Calculated properties

Crystal, Method, Density [g cm⁻³], Decomposition energy (negative if stable) [meV/atom], Cohesion energy [eV atom⁻¹], measured
K2NiF4-type PbBa₂O₄, r2SCAN+rVV10, 7.39, -21, 5.00, density 7.34 g/cm³ (tetragonal)